Calculated properties

According to r2SCAN meta-GGA, CeNiSb2 [P4/nmm, No. 129] (remark: doubtful: it includes the strain energy of another functional's geometry) has a formation energy per atom of -0.77 eV atom⁻¹.
When bulk Ni3Al (Cu3Au type, Pm-3m) is measured, the band gap is 0 eV (a metal, no gap). According to HSE06 hybrid DFT, the (311) facet of γ′-trinickel aluminide [Pm-3m, No. 221] (5.3-Å-thick slab) has a computed band-gap energy of 0.00 eV.
According to r2SCAN meta-GGA, the (100) facet of Co3Pt4Ni [I4/mmm, No. 139] (9.4-Å-thick slab) has a specific surface energy of 2.17 J/m^2.
At the TASK level, the (001) facet of Ti2GeO6 [P4_2/mnm, No. 136] (8.8-Å-thick slab) shows a computed lowest direct band-gap energy E_dir of 2.597 eV.
At the HSE06 hybrid DFT level, a substitutional In impurity at the Pd site (InPd) in SrPdAgGe2 [I-4m2, No. 119] (1 out of 5) shows a substitution energy of 0.72 eV.
According to DFT (PBEsol), Ag2Au6InSb [C2] has a formation energy per atom of -0.06 eV atom⁻¹.
At the vdW-DF2 level, a neutral Hf-on-Zr antisite (site 3 of 3) in HfZr3NbN5 [I4mm] (50-atom cell) (remark: doubtful: the cells may differ in a second way, such as a distortion that only some of them made, so their differences needn't come from the stated change) shows a N(E) within ~0.4 eV of EF of 0.310 states/eV per atom.
At the DFT (PBEsol) level, the (010) surface of Y2IrSi [Amm2] (4.1 Å film) shows a N(E) within ~0.2 eV of EF of 1.055 states/eV per atom.
According to HSE06 hybrid DFT, BaMnF4 [Cmc21] (remark: not the ground state) has a formation energy per atom of -3.48 eV atom⁻¹.
At the mBEEF level, RbCrSe2 [R3m, No. 160] shows a net magnetization of 0.75 μB/atom.
According to r2SCAN meta-GGA, Ti4Zn2AlGa5 [Cm, No. 8] has a N(E) within ~0.4 eV of EF of 0.412 states/eV per atom and a ΔE_mix vs. Cmmm Ti2ZnAl3 and Cmmm Ti2ZnGa3 of -2.582 meV per atom.
At the r2SCAN+SOC level, the (110) facet of La2Ni2Ga [Cmmm, No. 65] (11.3-Å-thick slab) shows a workfunction of 2.41 eV.
At the DFT-LDA level, the (100) facet of In5PAs2Sb2 [Imm2, No. 44] (4.4-Å-thick slab) shows an electron affinity χ of 3.83 eV.
According to rev-vdW-DF2, a substitutional I impurity at the Te site (ITe) (site 2 of 3) in HfZrSeTe3 [Cm, No. 8] (1 out of 18) has a N(E) within ~0.4 eV of EF of 0.285 states/eV per atom.
According to BEEF-vdW, a two-dimensional (2D) nanosheet of 2H-niobium ditelluride (2 monolayers) has a N(E) within ~0.2 eV of EF of 1.041 states/eV per atom.
At the PET-MAD-S 1.6 (machine-learned potential) level, TaWMo4Al2 [R-3m, No. 166] shows an average volume per atom of 15.7 Å³/atom.